{"compound": "cesium silver iron chloride double perovskite", "method": "MACE-MPA-0 (machine-learned potential)", "remark": "not the ground state; without LO-TO splitting", "highest zone-center phonon frequency [cm⁻¹]": 265}